We ran r2SCAN+rVV10, averaged at 300 K on VCdO<sub>3</sub>Cl (Pnma) and found that its mean hole effective mass m<sub>h</sub>* is 5.61 m₀.

We ran r2SCAN+rVV10, averaged at 300 K on TaZn<sub>2</sub>N<sub>3</sub> (Cmc2<sub>1</sub>) and found that its mean hole effective mass m<sub>h</sub>* is 1.76 m₀.

We ran r2SCAN, averaged at 300 K, over all directions on PaTlO<sub>3</sub> (Pm-3m) and found that its mean hole effective mass m<sub>h</sub>* is 0.70 m₀.

We ran r2SCAN, averaged at 300 K, over all directions on ilmenite-type VCuO<sub>3</sub> (R-3) and found that its mean hole effective mass m<sub>h</sub>* is 4.44 m₀.

When InScS<sub>3</sub> (I4<sub>1</sub>/amd) is calculated with r2SCAN, averaged at 300 K, over all directions, the mean hole effective mass m<sub>h</sub>* is 3.24 m₀.

We ran r2SCAN+rVV10, averaged at 300 K on GaCdAsS (R3m) and found that its mean hole effective mass m<sub>h</sub>* is 0.42 m₀.

When AgBaTeF (P4/nmm) is calculated with r2SCAN+rVV10, without spin-orbit coupling, averaged at 300 K, over all directions, the mean hole effective mass m<sub>h</sub>* is 0.69 m₀.

When SnGa<sub>4</sub>Sb<sub>2</sub>Se (I-42m) is calculated with r2SCAN+rVV10, averaged at 300 K, the mean hole effective mass m<sub>h</sub>* is 0.33 m₀.

When BiGaO3 (Pcca) is calculated with r2SCAN+rVV10, without spin-orbit coupling, averaged at 300 K, over all directions, the mean hole effective mass m<sub>h</sub>* is 1.60 m₀.

When zincblende beryllium selenide is calculated with a calculation of effective masses (r2SCAN on HSE06's structure, without spin-orbit coupling), the mean hole effective mass m<sub>h</sub>* is 0.55 m₀, the smallest principal effective mass of holes is 0.55 m₀, the effective hole mass m<sub>h</sub>* along the direction of largest mass is 0.55 m₀, the hole density-of-states effective mass is 1.88 m₀, the splitting between the top two valence bands at the VBM is 0.00 eV and the closest approach in energy of the top valence band to the next lower band around the VBM is 0.00 eV.

When Mg8Ge8As12P3N (C2) is calculated with r2SCAN, without spin-orbit coupling, averaged at 300 K, over all directions, the mean hole effective mass m<sub>h</sub>* is 0.67 m₀.

We ran r2SCAN+rVV10, without spin-orbit coupling, averaged at 300 K, over all directions on GeSeS (P2<sub>1</sub>/c) and found that its mean hole effective mass m<sub>h</sub>* is 2.23 m₀.